La2GaAl5 (space group Amm2), Cd substituting for Ga, 1 in 4 / AM05 (remark: doubtful: it includes the strain energy of another functional's geometry) / substitutional energy: 0.8 eV
K2CsBr3 (space group P-3m1), Se substituting for Br (next to 6 K), 1 in 12 / GGA-PBEsol / substitutional energy: 3.1 eV
GaCd2AgSe4 (space group Pm), Si substituting for Ga, 1 in 4 / HSE (remark: doubtful: it includes the strain energy of another functional's geometry) / substitutional energy: 1.6 eV
Ge2Si (space group Pmm2), P substituting for Si (site 1 of 4), 1 in 16 / SevenNet-l3i5 (machine-learned potential) / substitutional energy: 0.2 eV
IrMgO4 (space group Pnc2), S substituting for O (next to 2 Ir and 1 Mg), 1 in 16 / r²SCAN+rVV10 (remark: doubtful: it includes the strain energy of another functional's geometry) / substitutional energy: 1.7 eV
InGa3P4 (space group Amm2), Te substituting for P (next to 4 Ga), 1 in 16 / r²SCAN / substitutional energy: 1.3 eV
Y8CSe3S4 (space group R-3m), La substituting for Y (next to 3 S and 3 Se), 1 in 16 / rev-vdW-DF2 (remark: doubtful: it includes the strain energy of another functional's geometry) / substitutional energy: 0.1 eV
molybdenum mononitride (MoN) (space group Pm-3m), C substituting for N, 1 in 12 / HSE / substitutional energy: 2.3 eV
Si7C5Ge2 (space group Imm2), Sn substituting for Ge, 1 in 4 / r²SCAN / substitutional energy: 0.9 eV
cubic zirconium(IV) carbide, Sc substituting for Zr, 1 in 16 / PET-OMat-S (machine-learned potential) / substitutional energy: 1.0 eV
AuFe2Hf5 (space group I4/mcm), Nb substituting for Hf (14-fold site), 1 in 20 / r²SCAN / substitutional energy: 0.6 eV
ReSrO3 (space group C2/m), Sb substituting for Re, 1 in 6 / r²SCAN+D3(BJ)-ATM / substitutional energy: 2.2 eV
dinickel boride (Ni2B) (space group I4/mcm), S substituting for B, 1 in 8 / r²SCAN+SOC (remark: doubtful: it includes the strain energy of another functional's geometry) / substitutional energy: 1.3 eV
Mo6GaSi (space group Pm-3), W substituting for Mo, 1 in 24 / r²SCAN / substitutional energy: 0.3 eV
omega-titanium, substitutional Co dopant (11-fold site), 1 in 36 / r²SCAN / substitutional energy: 0.3 eV
Ga2PdRhLa (space group I-4m2), Ge substituting for Ga, 1 in 10 / HSE / substitutional energy: -0.2 eV